Within LAK on r²SCAN geometries, an O vacancy (charge +1; the missing O was bonded to 2 In and 1 Ga; nearest metals Ga at 2.0 Å, In at 2.3 Å, In at 2.6 Å, Zn at 2.8 Å and In at 3.1 Å) in InGaZnO4 (amorphous, quench rate = 270 K/ps) (remark: not checked against measurements; a learned potential made the glass; this form is never the stable one in HSE06) is found to have a standard deviation of the whole ESR pattern from In, Ga and H hyperfine splittings of 105.3 mT, a standard deviation of the whole ESR pattern from In, Ga and H hyperfine splittings (without the nucleus that adds most) of 42.4 mT and a participation ratio of the spin (as a share of a cell of about 170 atoms) of 0.085.
Within r2SCAN, the R3m phase of InGaZnO4 with aluminum impurities occupying 6.25% of the zinc lattice sites (7.7×10²⁰ per cm³) (crystal with separate Ga and Zn layers, neutral dopants in a periodic supercell, undoped r2SCAN lattice parameters, without SOC) (remark: not checked against measurements) is found to have a Fermi level above the conduction band edge of 0.995 eV.
A C atom (bonded to 3 H and Al; one of 2 alike) of intact adsorbed AlMe2Cl on bare Cu(111) (coverage 1.14 per nm²) was studied in r²SCAN ΔSCF on r²SCAN+rVV10 geometries (remark: its lab check passed, but had no case like this), where its core-level C 1s binding energy (from the Fermi level, calibrated to one measured line) equals 282.78 eV.
Within r2SCAN, cleavage on the (0001) plane of bismuth in No. 166 (A7-type, interlayer spacing of 2.53 Å at the cleavage plane) is found to have a traction (at a rigid opening of 1.05 Å) of 1.65 GPa, a traction (at a rigid opening of 1.4 Å) of 1.34 GPa, a traction (at a rigid opening of 1.9 Å) of 0.88 GPa, a traction (at a rigid opening of 2.6 Å) of 0.41 GPa and a traction (at a rigid opening of 3.6 Å) of 0.13 GPa.
the reaction Ru(PF3)5(g) + 15/2 N2H4(g) → Ru(s) + 15/2 N2(g) + 5 PH3(g) + 15 HF(g) was studied in CCSD(T) with measured sublimation enthalpies, where its reaction enthalpy at 298 K equals 1.68 eV.
Within RPBE ΔSCF on r²SCAN+rVV10 geometries, an N atom (bonded to H and 2 C) of gaseous N,N'-di-tert-butylacetamidine (HtBu-amd) (isolated gas-phase molecule) is found to have a core-level N 1s binding energy (from the vacuum level, calibrated to one measured line) of 404.44 eV and a core-level N 1s binding-energy shift (relative to N bonded to 3 H in gaseous NH3) of -1.08 eV.
Within unimolecular rate theory on r²SCAN-D4//PBE0-D3(BJ), gaseous CH2CNH (10 Pa in 100 Pa N2) (remark: the same calculation in ωB97M-V missed its lab check on main-group rates; faster routes may be missing) is found to have a log10 of an upper bound on the total one-step unimolecular decomposition rate in s⁻¹ (100 °C) of -25.5, a log10 of an upper bound on the total one-step unimolecular decomposition rate in s⁻¹ (200 °C) of -17.2, a log10 of an upper bound on the total one-step unimolecular decomposition rate in s⁻¹ (300 °C) of -11.9, a log10 of an upper bound on the total one-step unimolecular decomposition rate in s⁻¹ (400 °C) of -8.2 and a temperature at which an upper bound on the total one-step unimolecular decomposition rate reaches 0.01 s⁻¹ of 695 °C.
The reaction Ti-O + NH3 → Ti-NH2 + H-O of one molecule with one Ti-O bond in a-TiO2 (one 1.82 Å bond taken as typical, in a 146° Ti–O–Ti linkage with 5 O on the attacked Ti and 2 Ti on the leaving-group O, once the product has formed) was studied in r²SCAN+rVV10 (remark: a learned potential made the glass; other bonds change too; the attacked bond doesn't fully break), where its Bader charge of the attacked Ti equals 2.30 e, its Bader charge of the leaving O equals -1.27 e, its Bader charge of the molecule's N equals -1.32 e and its Bader charge of the transferred H equals 0.65 e.
An O atom (bonded to 1 In and 2 Ga at 1.83 to 2.10 Å) in amorphous In-Ga-O with In:Ga = 1:1 (pristine, quenched model 1) was studied in r²SCAN with semicore states (remark: such values missed their lab check; a learned potential made the glass), where its quadrupole coupling C_Q of ¹⁷O equals 3.35 MHz.
the gas-phase dissociation MnH(CO)4 → Mn(CO)4 + H was studied in B2GP-PLYP-D3(BJ)//ωB97X-D3(BJ) (remark: not checked against measurements; a ground state's spin is unsure; spin-contaminated), where its bond dissociation energy at 0 K equals 3.02 eV.
gaseous c-C5F10 (name: decafluorocyclopentane) was studied in ωB97M-V//ωB97X-D3(BJ), where its adiabatic ionization energy equals 11.72 eV and its adiabatic electron affinity equals 0.71 eV.
Within dielectric-dependent range-separated hybrid r²SCAN, Hf-for-Mo substitution in a freestanding 2H-phase MoTe2 monolayer (remark: such values missed their lab check) is found to have a transition level above valence band (+1/0) of 0.22 eV, a transition level below conduction band (+1/0) of 1.68 eV, a transition level relative to the vacuum level (+1/0) of -5.18 eV, a transition level above valence band (0/-1) of 0.81 eV, a transition level below conduction band (0/-1) of 1.09 eV and a transition level relative to the vacuum level (0/-1) of -4.58 eV.
the aqueous conversion of [MnF(H2O)5]⁺ (octahedral, sextet) to [MnF(H2O)4]⁺ (trigonal bipyramidal, sextet) (water in the balanced reaction taken as liquid) was studied in r²SCAN-D4/SMD//B3LYP-D4 with no outer waters (remark: not checked against measurements), where its standard Gibbs energy change at 25 °C equals 10.5 kJ/mol.
Within HSE06, substitutional Li on the Ga site in alpha-gallium nitride (charge 0, spin 1, about Cs symmetry, nucleus: Ga with 4 N at 1.92 to 1.94 Å, 1.94 Å from the atom with the most spin, mean of 3 alike) (remark: the isotropic part lacks core polarization) is found to have a principal ⁶⁹Ga hyperfine value (smallest in size) of -50.4 MHz, a principal ⁶⁹Ga hyperfine value (middle in size) of -52.0 MHz and a principal ⁶⁹Ga hyperfine value (largest in size) of -53.0 MHz.
The Mn interstitial in c-silicon (total magnetic moment 4 μB for q = +1 and 3 μB for q = 0) was studied in HISS (remark: from an extrapolated curve; such barriers missed their lab check, and real ones can be far lower), where its classical capture barrier from the configuration-coordinate curves (electron capture at charge +1) equals 0.00 eV and its Marcus capture barrier (electron capture at charge +1) equals 0.00 eV.
Within RPBE-D3//r²SCAN+rVV10, ZrCp(NMe2)3 adsorbed on hydroxylated wurtzite ZnO(10-10), with 3.0 terminal OH, 3.0 bridging OH and 3.0 H2O per nm² (coverage 0.75 per nm², intact) (remark: not checked against measurements; at best metastable, as a reacted form is lower in r2SCAN+rVV10) is found to have an adsorption energy (negative if bound) of -0.93 eV.
ZnO, layered hexagonal, buckling suppressed by constraint, Cd dopant on 33.3% of cation sites (unstressed, disorder represented by a single Zn32Cd16O48 quasirandom cell) was studied in r²SCAN+rVV10 (remark: not checked against measurements), where its lattice constant a equals 3.545 Å and its lattice constant c equals 4.582 Å.
The reaction Si-O + NH3 → Si-NH2 + H-O of one molecule with one Si-O bond in a-SiO2 with OH:Si = 1:6 (Si36O75H6 cell) (single typical site: bond length 1.62 Å, Si under attack with 4 O neighbors, departing O with 2 Si neighbors and a bond angle of 137°) was studied in PBE0-D3(BJ) on r²SCAN+rVV10 geometries (remark: not checked against measurements; the glass is a bond-switching model), where its energy of the molecule beside the bond before it reacts (relative to the free gas and the empty glass) equals -0.14 eV.
A Hf atom (in C2H8AlHfO3; bonded to 3 O, and to 2 O of the surface) of the adsorbed product of the step Hf-O-H* + AlMe3 → Hf-O-AlMe2* + CH4 (earlier: HfCl4 binds at O-H and loses Cl as HCl, then H2O replaces the grafted group's Cl with OH, releasing HCl (three times)) on hydroxylated α-cristobalite SiO2(101) (single silanols, 4.9 OH/nm²) (areal coverage of 0.61 per square nanometer) was studied in HSE06 ΔSCF on r²SCAN+rVV10 geometries (remark: its lab check passed, but had no case like this; its calibration, in a metal, may not carry over; the product may have lower forms; less sure for a transition metal in a compound), where its core-level Hf 4f7/2 binding energy (from the vacuum level of the adsorbate-free surface, calibrated to one measured line) equals 22.94 eV.
An O atom (bonded to 3 In and 1 Zn; to 2 In and 1 Zn without the defect; 1.91 Å from the defect) at an O vacancy holding one H (charge -1; as H on metal; the missing O was bonded to 2 In and 1 Zn; nearest metals In at 1.6 Å, In at 2.1 Å, In at 2.2 Å, Zn at 2.6 Å and Zn at 3.1 Å) in a-InGaZnO (In:Ga:Zn = 3:1:1) was studied in LAK on r²SCAN geometries (remark: such values missed their lab check; a learned potential made the glass; it may ionize in a larger cell; metals trap two of the electrons, and in HSE06 such forms are almost never as stable as charge +1), where its quadrupole coupling C_Q of ¹⁷O equals 3.50 MHz.
Within LC-ωPBE-D3(BJ)/SMD//B3LYP-D4, HF2⁻-induced splitting of GeCl3-OGeH3 (GeO2 model cluster) at its Ge–O bond under aqueous conditions (3 extra explicit H2O, [etchant] = 1 M, associative pathway) (remark: this method missed its lab check) is found to have a Gibbs energy of the reactant complex relative to the separated reactants (25 °C) of 34.5 kJ/mol, a Gibbs energy of the first intermediate relative to the separated reactants (adduct, 25 °C) of 9.7 kJ/mol, a Gibbs energy of the second transition state relative to the separated reactants (Ge-O forms and H transfer, 25 °C) of 31.2 kJ/mol, a Gibbs energy of the second intermediate relative to the separated reactants (adduct, 25 °C) of 9.9 kJ/mol, a Gibbs energy of the third transition state relative to the separated reactants (2 H transfers, 25 °C) of 14.6 kJ/mol and a Gibbs energy of the third intermediate relative to the separated reactants (adduct, 25 °C) of 8.9 kJ/mol.
An O atom (bonded to 3 In and 1 Zn at 2.06 to 2.29 Å) in a-InGaZnO (In:Ga:Zn = 4:1:1) (pristine, quenched model 2) was studied in LAK on r²SCAN geometries (remark: such values missed their lab check; a learned potential made the glass), where its quadrupole coupling C_Q of ¹⁷O equals -3.24 MHz.
Within PBEsol on HSE06 geometries, a defect pair of substitutional P on the Si site and the H interstitial in β-silicon nitride (charge +1, spin 1/2, about C1 symmetry, nucleus: Si with 4 N at 1.72 to 1.78 Å, 2.7 Å from the atom with the most spin, mean of 2 alike) (remark: this charge is never the stable one; the isotropic part lacks core polarization) is found to have an isotropic ²⁹Si hyperfine coupling a of -2.56 MHz and an axial ²⁹Si hyperfine coupling b (A∥ = a + 2b) of -0.49 MHz.
The reaction Ru(EtCp)2 → C14H17Ru* + H* (by C-H scission, and then H2O leaves to the gas; Ru(EtCp)2 = bis(ethylcyclopentadienyl)ruthenium) at a full inhibitor layer of bis(dimethylamino)dimethylsilane (bound by SiMe2(NMe2)2 + H* → SiC4H12N* + C2H7N; 1.4 per nm²), less one molecule per cell, on Cu2O(100) with 5.6 bridging OH per nm² (a model of copper's native oxide) (1.43 nm² cell) was studied in optB88-vdW//r²SCAN+rVV10 (remark: not checked against measurements), where its transition-state energy (relative to the separated reactants) equals 0.32 eV, its activation barrier (from the adsorbed state) equals 1.76 eV, its shift of the transition-state energy by the inhibitor (inhibited less uninhibited surface, each at its best site) equals -0.17 eV, its reaction energy (from the separated reactants to the adsorbed products) equals -0.05 eV and its reaction energy (from the separated reactants to the separated products) equals -0.36 eV.